formula	space group	system	experimental value	functional	remark	result
Bi1 S3 Sb1	-	nanosheet	-	HSEsol	-	valence band maximum below the vacuum level 6.39 eV
cubic Rb2Se	-	(111) slab, 13.8 Å thick	-	r2SCAN+rVV10	-	electron affinity χ 1.06 eV
fcc Zr	-	(111) slab, 7.7 Å thick	Zr (α (hcp), P63/mmc): mean surface energy 1.9 J/m²	PET-MAD-S 1.6 (machine-learned potential)	-	specific surface energy 1.70 J/m2
Zr3Ru3V2Si	P-6	-	-	PW91	doubtful: it includes the strain energy of another functional's geometry	ΔE_f -0.40 eV/atom
Li2ReCl6	-	neutral Re vacancy in a sheet, 36-atom cell	-	PBE	-	total magnetic moment per cell 5 Bohr magnetons; largest single-site spin moment (m_max) 1.583 Bohr magnetons
C3 Ge1 Si3 Sn1	P3m1, trigonal	-	-	PBE+D3(BJ)	-	mean density of states in a window of roughly ±0.4 eV centred on E_F 0.147 states/eV per atom
Cd6S5Se	P1	-	-	r²SCAN	-	lattice parameter a 4.197 Å; lattice parameter b 8.013 Å; c 9.969 Å; density 4.859 g cm⁻³; mean nearest-neighbor separation 2.556 Å; average nearest-neighbor distance around Se (CN = 4) 2.636 Å
F4 Pb1 Sr1	R-3m, rhombohedral	(11-20) slab, 4.1 Å thick	-	HSE06@PBE	-	computed band gap 6.48 eV
spinel Sc2MnSe4	-	v_Se[0] defect, 28-atom supercell	-	PBE	doubtful: a reported test of magnetic order or of stability may not show what is said of it	average displacement of first-nearest-neighbor atoms away from the defect site 0.781 Å; greatest distance moved by any host atom 2.007 Å
CuPt-ordered InGaAs2	R3m	(11-20) surface, 6.3 Å film	-	HSEsol	-	electron affinity χ 4.45 eV
Cd3 Mg6 O10 Zn1	Pm, monoclinic	-	-	SevenNet-0 (machine-learned potential)	-	average volume per atom 10.9 Å^3/atom
Hf1 Te2	-	v_Te[0] defect in a sheet, Te-rich limit, 36-atom supercell	-	PBEsol	-	E_form 2.35 eV
CaF2-type PtAl2	-	(110) slab, 8.4 Å thick	-	PBE	-	electron work function 4.47 eV
In1 P1	-	(110) slab, 12.6 Å thick	surface energy 0.86 J/m² ((110) face, fracture surface energy)	Vashishta (force field)	-	specific surface energy 0.60 J/m2
As1 Si1 Ta1	P4/nmm, tetragonal	Si_Ta[0] defect, 24-atom supercell, referenced to the pure elements	-	PBE	-	E_form 4.04 eV
NaInF4	R-3m	(11-20) surface, 7.8 Å film	-	PBE	-	electron affinity χ 4.02 eV